At the r2SCAN level, Al9NiCa [P6_3/mmc, hexagonal] shows a shear modulus of 40.0 GPa, a Young's modulus of 103 GPa, a Poisson ratio of 0.29, a density of 2.93 g/cm³, a hydrostatic bulk modulus of 78.8 GPa and a universal anisotropy index of 0.46. At the r2SCAN level, RuPd3Al4 [P4/mmm] shows an electrons per atom (filled shells, Ru 4d) of 7.7, a band centre from the Fermi level (filled shells, Ru 4d) of -2.43 eV, an electrons per atom (filled shells, Pd 4d) of 9.4, a band centre from the Fermi level (filled shells, Pd 4d) of -4.06 eV, an electrons per atom (filled shells, Al 3p) of 2.1 and a band centre from the Fermi level (filled shells, Al 3p) of -4.24 eV.